Task: estimate the DFT-LDA result for WMo3STe7 in No. 6.
Answer: density of states within about 0.4 eV of the Fermi energy 0.352 states/eV per atom

Task: estimate the GGA-PBE result for TiSnO4 in No. 14 (remark: doubtful: it includes the strain energy of another functional's geometry).
Answer: E_form -2.15 eV/atom

Q: What does LAK give for the point defect Ge_Fe in LiNbO3-type TiFeO3 (1 in 8) (remark: doubtful: it includes the strain energy of another functional's geometry)?
A: The substitution energy E_sub is 2.09 eV.

Task: estimate the DFT-LDA result for the neutral point defect W_Te in a sheet of WSeTe (under +1.2% of biaxial strain in its plane, 36-atom cell, from the pure elements) (remark: doubtful: it includes the strain energy of another functional's geometry).
Answer: formation energy E_f 5.16 eV

Task: estimate the r2SCAN meta-GGA result for HfZrO4(001) in No. 113 (6.4 Å film).
Answer: valence band maximum below the vacuum level 6.57 eV

Q: What does GGA-PBEsol give for CoNiSi4 in No. 12?
A: The lattice parameter along the a axis is 12.51 Å, the b lattice parameter is 3.769 Å, the cell parameter along the c axis is 6.535 Å, the density is 5.036 g/cm³, the mean distance to the closest neighbouring atom is 2.293 Å and the β (conventional cell) is 100.1 °.

Q: What does GGA-PBE give for RuIrNiCu in No. 25?
A: The E_form is 0.07 eV/atom.

Task: estimate the DFT-LDA result for TlGaSe2(100) in No. 140 (15.6 Å film).
Answer: valence band maximum below the vacuum level 5.63 eV

Q: What does GGA-PBEsol give for LiFeP in No. 129?
A: The density of states within about 0.4 eV of the Fermi energy is 0.503 states/eV per atom.

Q: What does PET-OMAD-S (machine-learned potential) give for the neutral point defect V_Cu in ZrCuSi2 in No. 129 (32-atom cell, from the pure elements)?
A: The formation energy E_f is 1.30 eV.

Task: estimate the HSEsol result for rock-salt ZnO in Fm-3m.
Answer: theoretical band-gap energy 2.61 eV
In the lab, ZnO (P63mc) shows a band gap of 3.3 eV (298 K).

Task: estimate the HSE06@PBE result for a sheet of Bi2Te3 in R-3m (1 layer).
Answer: valence band maximum below the vacuum level 5.60 eV
As measured, Bi2Te3 (R-3m) has an ionisation energy of 5.3 eV (photoemission threshold).